Crystal & System & Functional & Remark & Result \\
\hline
La$_{2}$O$_{3}$(0001) (hexagonal phase, clean surface) & O atom (in CH3O; bonded to C, and to 3 La of the surface; accepting an H bond from O) of reacted MeOH (split into CH3O (on La) and H (on La and O)), coverage 0.83 per nm² & r2SCAN on r2SCAN+rVV10 geometries & other products may be lower; a little less sure, as it converged slowly & O Bader charge (core-hole state, incl. hole charge) -0.74 e; core-hole-induced increase in the adsorbate's Bader electron count (overestimates CT) 0.23 \\
Cu(111) (clean surface) & reaction [C4H9S]* + AlCl3 → Cl* + [C4H9S]AlCl2 at a full inhibitor layer of butanethiol (bound by BuSH → C4H9S* + ½ H2; 6.1 per nm²), 1.48 nm² cell, gas at 10 Pa & transition-state theory on optB88-vdW//r2SCAN+rVV10 & not checked against measurements; with estimated vibrations & log10 of the net rate per site in s⁻¹ at 150 °C, ignoring competing reactions -19.9; log10 of the net rate per site in s⁻¹ at 250 °C, ignoring competing reactions -15.9; log10 of the net rate per site in s⁻¹ at 350 °C, ignoring competing reactions -13.3 \\